First-principles data

tetragonal Ir$_3$PtGa$_4$ (P4/mmm)
functional: vdW-DF2
volume: 16.0 Å³ per atom

tetragonal Ta$_8$Ir (I4/mmm)
functional: r2SCAN meta-GGA
density of states within about 0.2 eV of the Fermi level: 0.852 states/eV per atom